{"formula": "NbPd4Zn5", "sg": "P4/mmm", "xc": "DFT-r2SCAN", "single-crystal elastic constant C11 [GPa]": 238, "single-crystal elastic constant C12 [GPa]": 100, "single-crystal elastic constant C13 [GPa]": 150, "single-crystal elastic constant C33 [GPa]": 166, "single-crystal elastic constant C44 [GPa]": 94.4, "single-crystal elastic constant C66 [GPa]": 53.1}
{"formula": "NiHfCl6", "sg": "P-31c", "xc": "r2SCAN+U+rVV10", "formation energy from the elements [eV per atom]": -1.69}
{"formula": "CuZnGe2O6", "sg": "C2/c", "xc": "r2SCAN+U", "Weiss temperature [K]": -3.1}
{"formula": "CsKVS3", "sg": "C2/m", "xc": "r2SCAN+rVV10", "electron eff. mass (16° off the (100) normal) [m₀]": 1.6, "me* (16° from [001]) [m₀]": 4.2, "effective electron mass in the b direction [m₀]": 6.9}
{"formula": "SrRh2GaSn", "sg": "P4/nmm", "xc": "DFT-r2SCAN", "abs. cross section per particle volume (small sphere in water, 400–700 nm) [μm²/μm³]": 22, "abs. cross section per particle volume (small sphere in water, 700–1350 nm) [μm²/μm³]": 5.8}
{"formula": "ScSnH", "sg": "P-6m2", "xc": "DFT-r2SCAN", "distance between the nearest scandium and hydrogen atoms [Å]": 1.96, "distance between the nearest scandium and tin atoms [Å]": 3.14}
{"formula": "VCo3In2", "sg": "P4/mmm", "xc": "DFT-r2SCAN", "V 3d electron count per atom (filled states)": 3.9, "V 3d-band center vs. EF (occupied states) [eV]": -2.42, "Co 3d electron count per atom (filled states)": 7.9, "Co 3d-band center vs. EF (occupied states) [eV]": -2.11, "In 5s electron count per atom (filled states)": 1.1, "In 5s-band center vs. EF (occupied states) [eV]": -6.68}
{"formula": "C2H14N2Nd2O16S4", "sg": "P2_1/c", "xc": "r2SCAN+rVV10 shifted to the HSE06 gap", "589 nm refractive index along an indicatrix axis inclined at 17° to a": 1.63, "RI at 589 nm (along b)": 1.67, "refractive index (589 nm, 15° from c)": 1.70}
{"formula": "K2NaSbCl6", "sg": "P21/c", "xc": "DFT-HSE06", "calculated Eg [eV]": 4.19}
{"formula": "BaV2SiO8", "sg": "C2/m", "xc": "DFT-r2SCAN", "formation energy from the elements [eV per atom]": -2.85}
{"formula": "Mg4NiIr", "sg": "P4/mmm", "xc": "DFT-r2SCAN", "Ni 3d partial density of states at the Fermi level per eV per Ni atom": 0.61, "Ir 5d partial density of states at the Fermi level per eV per Ir atom": 0.26}
{"formula": "CaCo2C2", "sg": "I4/mmm", "xc": "DFT-r2SCAN", "distance between the nearest cobalt and carbon atoms [Å]": 1.92, "distance between the nearest calcium and carbon atoms [Å]": 2.85}